DFT results

Q: What does PET-OMAD-S+D3(BJ) (machine-learned potential) give for SrSbAsO6 [P312]?
A: The compression modulus is 107 GPa.

Task: estimate the DFT-r2SCAN result for lithium persulfide [P-6m2].
Answer: mean atomic volume 17 Å³ per atom

Task: estimate the MACE-MPA-0 (machine-learned potential) result for B2GaP3 [Imm2].
Answer: VRH shear modulus G 55.00 GPa, aggregate Young's modulus Y (VRH) 139.9 GPa, Poisson's ratio from the Hill-averaged bulk and shear moduli 0.272, Vickers hardness (empirical model) 8.305 GPa, speed of sound (longitudinal, polycrystalline) 6.935 km/s and transverse sound velocity vt of the polycrystalline aggregate 3.882 km/s

Task: estimate the vdW-DF2 result for LiLuAg2P2 [P-3m1].
Answer: calculated minimum direct energy gap 0.527 eV